| Crystal | Case | Theory | Calculated largest energy gap near the Fermi level [eV] | Calculated HOMO-LUMO gap [eV] |
|---|---|---|---|---|
| arsenic dioxide | 2D form | HSEsol | 5.421 | 5.421 |